Simulation summary

| Crystal | Symmetry | Functional | Shear modulus G [GPa] | Elastic modulus (E) [GPa] | expt. |
|---|---|---|---|---|---|
| Ti3Si | P42/n | r2SCAN meta-GGA | 71 | 182 | - |
| tetragonal Mg1 P2 Pd11 | P4/mmm | r2SCAN meta-GGA | 55 | 149 | - |
| CrB | Cmcm | r2SCAN meta-GGA | 239 | 560 | - |
| orthorhombic Si1 Ti1 Zr1 | Fmmm | r2SCAN meta-GGA | 97 | 235 | - |
| pyrochlore KTO | - | r2SCAN meta-GGA | 92 | 226 | KTaO3 (Pm-3m): shear modulus 124 GPa, Young's modulus 316 GPa |
| monoclinic O12 Pb1 Sr4 Ti3 | P2₁ | DFT (PBEsol) | 75 | 191 | - |
| D03 TaW₃ | - | r2SCAN meta-GGA | 128 | 335 | - |
| NaSi2N3 | P61 | r2SCAN meta-GGA | 122 | 300 | - |
| PaAl3 | P63/mmc | DFT (PBEsol) | 51 | 132 | - |
| cubic La1 Pt3 | Pm3̄m | r2SCAN meta-GGA | 49 | 134 | - |
| CsMgNbO4 | F-43m | r2SCAN meta-GGA | 16 | 45 | - |
| spinel zinc indate | Fd3̄m | r2SCAN meta-GGA | 64 | 170 | - |